DFT results

| Crystal | System | Functional | Remark | Result |
|---|---|---|---|---|
| N-decorated O vacancy near the interface of amorphous SiO2 on amorphous InGaZnO4 | z = 1.3 Å into amorphous InGaZnO4, with z = 0 at interface 1 | DFT (r2SCAN) | one site in one model; a lower structure may be missing; not checked against measurements | passivation reaction energy (negative if exothermic) exchanging atoms with N2 molecules (Fermi level at mid-gap of amorphous InGaZnO4) 3.02 eV; passivation reaction energy (negative if exothermic) from NH3, releasing 3/2 H2 (Fermi level at mid-gap of amorphous InGaZnO4) 4.01 eV |
| N-decorated O vacancy near the interface of amorphous HfO2 on amorphous In2O3 | z = 6.5 Å into amorphous In2O3, with z = 0 at interface 1 | HISS | one site in one model; a lower structure may be missing; includes a wider rearrangement of the stack; not checked against measurements | passivation reaction energy (negative if exothermic) exchanging atoms with N2 molecules (Fermi level at mid-gap of amorphous In2O3) -1.97 eV; passivation reaction energy (negative if exothermic) from NH3, releasing 3/2 H2 (Fermi level at mid-gap of amorphous In2O3) -0.75 eV |
| an O vacancy with added N near the interface of amorphous Al2O3 on amorphous InGaZn4O7 | 0.4 Å into the amorphous Al2O3 from interface 2 | HISS | one site in one model; a nearby site is lower; a lower state of another sort isn't counted; includes a wider rearrangement of the stack; an unsure charge correction; a lower structure may be missing; not checked against measurements | passivation reaction energy (negative if exothermic) exchanging atoms with N2 molecules (Fermi level at mid-gap of amorphous InGaZn4O7) 3.15 eV; passivation reaction energy (negative if exothermic) from NH3, releasing 3/2 H2 (Fermi level at mid-gap of amorphous InGaZn4O7) 4.38 eV |
| N-decorated O vacancy near the interface of amorphous Al2O3 on amorphous SiO2 | z = 0.6 Å into amorphous Al2O3, with z = 0 at interface 1 | HISS | one site in one model; a lower structure may be missing; not checked against measurements | passivation reaction energy (negative if exothermic) exchanging atoms with N2 molecules (Fermi level at mid-gap of amorphous Al2O3) 0.12 eV; passivation reaction energy (negative if exothermic) from NH3, releasing 3/2 H2 (Fermi level at mid-gap of amorphous Al2O3) 1.35 eV |